Computed values

Q: What does ωB97M-V//ωB97X-D3(BJ) give for the gas-phase reaction SiF2(OH)2 + H2O → SiF(OH)3 + HF (remark: this method missed its lab check on activation energies)?
A: The activation enthalpy at 298 K (from separated reactants, singlet path) is 82.3 kJ/mol.

Task: estimate the HISS result for interstitial Mo in alpha-Al2O3 (space group R-3c) (net spin 1 μB at charge +1 and 0 μB at charge 0).
Answer: mass-weighted displacement ΔQ between the charge states (+1/0) 0.99 amu^½ Å and largest displacement of an atom between the charge states (+1/0) 0.07 Å

Q: What does rev-vdW-DF2 give for solid B3N3Cl6 (SMILES ClB1N(Cl)B(Cl)N(Cl)B(Cl)N1Cl) (molecular crystal, space group R3, 1 formula unit per primitive cell) (remark: this method missed its lab check on differences between like compounds; this functional's sublimation energies depend on the pseudopotentials)?
A: The static sublimation energy (no vibrations) is 107.7 kJ/mol, the sublimation enthalpy at 298 K is 103.0 kJ/mol, the energy to separate the crystal into unrelaxed molecules is 108.1 kJ/mol and the energy change of a free molecule on relaxing from its shape in the crystal is -0.4 kJ/mol.

Task: estimate the PBEsol ΔSCF on r2SCAN+rVV10 geometries result for a C atom (in C10H9Ru; bonded to 2 C and Ru, and to Pt of the surface) of the adsorbed product of the step RuCp2 → C10H9Ru* + H* (RuCp2 dissociates at a C-H bond of a ring) on Pt(111) slab with a p(2×2) array of O adatoms in threefold fcc positions (¼ monolayer) (coverage 0.94 per nm²) (remark: not checked against measurements; the program warned about the relaxation's electronic state; the product may have lower forms).
Answer: core-level C 1s binding-energy shift (relative to C bonded to H, 2 C and Ru in gaseous RuCp2, after adding the adsorbate-free surface's work function) 0.12 eV

Q: What does BEEF-vdW on rev-vdW-DF2 geometries give for an ordered monolayer of the thiol C12H23F3S (R-SH → RS* + H*, R = 12,12,12-trifluorododecyl, H* on a surface anion) on pristine (-111) facet of monoclinic-phase ZrO2 (2.25 molecules per nm², 1 per cell) (remark: this kind of calculation missed its lab check; such changes were mostly too negative)?
A: The change in work function on coating (the step in the vacuum level, with no band bending) is -0.26 eV.

Task: estimate the PBEsol result for the band of the O-H stretch of hydrogen-bonded OH bonded to Hf and Si (one mode per cell) at the reacting site after the step O-H* + (O)2Hf(NEtMe)2* → (O)3Hf(NEtMe)* + HNEtMe (earlier: Hf(NEtMe)4 binds at O-H and loses NEtMe as HNEtMe, then the grafted group loses NEtMe as HNEtMe to another O-H) on amorphous SiO2 with 4.1 OH per nm² (1.5 nm² cell) (remark: one small patch, and a learned potential made the glass; the product may have lower forms).
Answer: mean length of the stretching bonds 0.994 Å

Q: What does r2SCAN ΔSCF give for the O_C–Sc_Si pair in 4H-carborundum (4H polytype, charge -1, on the C site with 4 Si at 1.88 to 1.90 Å and the Si site with 4 C at 1.88 to 1.89 Å, atom: Sc with 1 O at 2.11 Å and 3 C at 2.12 to 2.28 Å, part of the defect) (remark: such values missed their lab check, which had only other elements)?
A: The core-level Sc 2p binding-energy shift (relative to Sc on Si's site at charge -1) is 0.06 eV, the initial-state part of the Sc 2p shift (relative to Sc on Si's site at charge -1) is 0.43 eV and the final-state (screening) part of the Sc 2p shift (relative to Sc on Si's site at charge -1) is -0.37 eV.

Q: What does HSE06 ΔSCF on r2SCAN geometries give for the C_O–Li_i pair in monoclinic hafnium dioxide (space group P2_1/c) (charge +1, on the O site with 4 Hf at 2.14 to 2.25 Å, atom: Hf with 6 O at 2.05 to 2.28 Å, 1 C at 2.13 Å and 1 Li at 2.81 Å, 2.1 Å from the defect) (remark: such values missed their lab check, which had only other elements; the frozen core may make Hf's shifts 10 to 20% too large)?
A: The core-level Hf 4f binding-energy shift (relative to the perfect crystal) is -0.60 eV.

Task: estimate the r2SCAN result for an O atom (bonded to 1 Ga and 2 Zn; 3.22 Å from the defect) at an O vacancy with one H 2.4 Å away (charge -1; as H on metal; the missing O was bonded to 1 Ga and 3 Zn; the metals nearest to the vacant site are Zn at 1.6 Å, Ga at 1.8 Å, Zn at 2.0 Å, Zn at 2.5 Å and Zn at 3.5 Å) in amorphous Ga-Zn oxide (Ga:Zn = 1:2) (remark: not checked against measurements; a learned potential made the glass; metals trap two of the electrons, and in HSE06 such forms are almost never as stable as charge +1; without the cell's charged background, about 0.2 eV higher per unit of positive charge; with the core hole its sign may differ).
Answer: initial-state O 1s binding-energy shift (relative to its element's mean in the defect-free film) 0.21 eV and initial-state O 1s binding-energy shift (relative to the same atom without the defect) -0.16 eV

Q: What does harmonic transition-state theory on RPBE//rev-vdW-DF2 give for SiHF3* → SiHF2* + F* on Rh(100) (remark: it probably has a faster way to split; DFT didn't follow the whole path; the reactant is unbound in this method, so this means little)?
A: The log10 of the forward rate constant in s⁻¹ (200 °C) is 0.8, the log10 of the forward rate constant in s⁻¹ (300 °C) is 2.7 and the log10 of the forward rate constant in s⁻¹ (400 °C) is 4.1.

Q: What does HSE06 give for an Se-substituted N dangling bond with two Si back-bonds near the Si3N4/polar Al0.25Ga0.75N interfaces (1.8 Å into the amorphous Si3N4 from interface 2, the N face, (000-1), of Al0.25Ga0.75N against Si3N4) (remark: one site in one model)?
A: The net spin moment (charge state +1) is 1 μB, the length of the Se atom's shortest bond, to Si (charge state +1) is 2.271 Å, the intrinsic atomic orbital (IAO) charge of the Se atom (charge state +1) is -0.22 e and the largest Hirshfeld spin of one atom, on N (charge state +1) is 0.64 μB.

Q: What does LAK + Landauer transport give for Mg at the Σ9 (114)[1-10] symmetric tilt grain boundary in fcc Ir (substituting for Ir, 3.19 solute atoms per nm²) (remark: the same calculation in r2SCAN missed its lab check on pure metals' clean boundaries; a lower structure may exist; may not be converged)?
A: The specific resistance added to the clean boundary's is 0.336 fΩ m², the specific resistance is 0.906 fΩ m², the mean electron reflection probability is 64.7 % and the Landauer conductance per area is 0.7138 ×10¹⁵ S/m².

Q: What does rev-vdW-DF2 give for Pd in place of one Al atom in the top plane of the Al(111) surface (remark: this method missed its lab check on pure metals)?
A: The substitution energy (Pd taken from solid Pd, Al returned to solid Al) is -1.42 eV and the segregation energy (from the like site 4.7 Å deep, negative if this site is favored) is 0.03 eV.

Q: What does rev-vdW-DF2 give for C6H6/C54-TiSi2(131) (Si/Ti-terminated, axis convention a < b < c) (remark: this method missed its lab check on binding energies)?
A: The harmonic free energy of adsorption at 10 Pa (200 °C) is -0.19 eV, the harmonic free energy of adsorption at 10 Pa (300 °C) is 0.07 eV and the harmonic free energy of adsorption at 10 Pa (400 °C) is 0.32 eV.

Q: What does RPBE//r2SCAN+rVV10 give for the reaction Zr* + 4 F* + 3 SiI4(g) → Zr vacancy + ZrFI3(g) + 3 SiFI3(g) at a top Zr atom (originally bonded to 6 F) on ZrF4 in amorphous form (1.39 nm² cell) (remark: r2SCAN+rVV10 missed its lab check on which materials etch; one site of one small amorphous model)?
A: The overall reaction energy per atom removed is 0.95 eV.

Task: estimate the HSE06 + transition-state theory with a kT/h prefactor result for an O vacancy near the interface of orthorhombic HfO2(100) on amorphous SiO2 (1.8 Å into the orthorhombic HfO2 from interface 1, total charge 0, reaction: the O vacancy + H2 → 2 H on its cations) (remark: one path at one site in one model; an end point may not be fully relaxed; more than one step, with one saddle converged; not checked against measurements).
Answer: log10 of the zero-point-corrected forward rate per second (at 125 °C) 6.8 and log10 of the zero-point-corrected forward rate per second (at 400 °C) 9.5

Q: What does r2SCAN-D4//ωB97X-D3(BJ) give for the gas-phase RhF6 + SiCl3 abstraction product complex before separation into RhF5 and SiCl3F (triplet) (remark: not checked against measurements)?
A: The enthalpy at 298 K relative to the separated reactants is -428.3 kJ/mol.

Q: What does DD-PBE0 on r2SCAN+rVV10 geometries give for a CaTiO3-based perovskite alloy with 6 Sr on the Ca sublattice and 6 Hf on the Ti sublattice per 8 formula units (one quasi-random cell, stress-free, space group P1) (remark: not checked against measurements)?
A: The theoretical band gap is 5.09 eV.

Task: estimate the r2SCAN result for an interstitial O atom near the interface of HfO2 with GaN(0001) (0.3 Å into the GaN from interface 1, the Ga face, (0001), of GaN against HfO2, bonded to 1 Ga + 1 N at charge 0, bonded to 1 Ga + 2 Hf at charge -2) (remark: one site in one model; the defect moves or rebonds away from this site; its depth differs with its charge; the same calculation in HSE06 missed its lab check).
Answer: transition level above valence band of GaN (0/-2) 0.54 eV

Q: What does rev-vdW-DF2 give for the band of the umbrella of CH3 bonded to N (one mode per cell) at the reacting site after the step N-Hf(NH2)(NEtMe)2* + NH3 → N-Hf(NH2)2(NEtMe)* + HNEtMe (earlier: Hf(NEtMe)4 binds at N-H and loses NEtMe as HNEtMe, then NH3 replaces the grafted group's NEtMe with NH2, releasing HNEtMe) on (0001) face of beta-Si3N4 carrying 6.0 NH2 sites and 6.0 NH sites per nm² (1.5 nm² cell) (remark: such values missed their lab check in r2SCAN+rVV10; the product may have lower forms)?
A: The harmonic wavenumber is 1398 cm-1.

Q: What does HSE06 give for the Va_O–Va_O pair in argutite (germanium oxide) (charge +1, spin 1/2, about C2h symmetry, nucleus: O with 3 Ge at 1.86 to 1.97 Å, 1.97 Å from the atom with the most spin, mean of 4 alike)?
A: The net p spin on the atom (in its PAW sphere) is 0.034 electrons.

Task: estimate the r2SCAN ΔSCF on r2SCAN+rVV10 geometries result for a surface Ti atom (bonded to 5 O, and to Cl of the adsorbate; 0.8 Å below the adsorbate-free surface's top heavy atom; one of 2 alike) beside reacted SiCl4 (split into Cl3Si (on O and Ti) and Cl (on Ti)) on pristine (101) facet of anatase TiO2 (coverage 0.86 per nm²) (remark: its lab check passed, but had no case like this; its calibration, in a metal, may not carry over; other products may be lower; less sure for a transition metal in a compound).
Answer: core-level Ti 2p3/2 binding energy (from the vacuum level of the adsorbate-free surface, calibrated to one measured line) 463.22 eV

Q: What does RPBE//r2SCAN+rVV10 give for the removal of one surface atom as NH3(g) on GaN(0001):F (3 F per 4 top Ga) + 7.6 HF nm⁻² (1.05 nm² cell) (remark: not checked against measurements; a rebuilt layer, which a real surface needn't reach; an upper bound; the polar slab has an unscreened field)?
A: The removal energy (at the easiest site found, with any ligands taken from the surface) is 1.18 eV.

Q: What does PBEsol give for Pca2₁ Hf0.5Zr0.5O2 with 3.12% Sr on cation sites, compensated by vacancies on 1.56% of O sites (clamped to the polar phase's (111) plane at +2% biaxial strain, in its own lowest orientation, one quasi-random Zr16Hf15SrO63 cell) (remark: not checked against measurements)?
A: The shortest edge of the pseudocubic cell is 5.083 Å, the middle edge of the pseudocubic cell is 5.111 Å and the longest edge of the pseudocubic cell is 5.295 Å.